r²SCAN on HSE06 geometries predicts that a complex of a Hf dopant on an In site and an In monovacancy (Hf_In–V_In) in cubic indium sesquioxide (charge -1, spin 1/2, on the In site with 6 O at a mean 2.18 Å and the In site with 6 O at a mean 2.19 Å, about C1 symmetry, nucleus: In with 6 O at 2.12 to 2.22 Å, 2.16 Å from the atom with the most spin) (remark: this charge is never the stable one) has a quadrupolar coupling constant C_Q of ¹¹⁵In of -96.3 MHz and a ∫(ρ↑ − ρ↓) dV over the atom's Voronoi cell of -0.007 electrons.